Computed values

When Al-site W at the [1-10] symmetric tilt Σ3 (112) grain boundary in CsCl-type NiAl (Al-site substitution, d = 1.3 Å from the GB plane, GB area per solute 0.80 nm²) is calculated with DFT-r2SCAN (remark: not checked against measurements), the solute segregation energy, referenced to a substitutional site in bulk NiAl (negative values favour segregation) is -0.15 eV.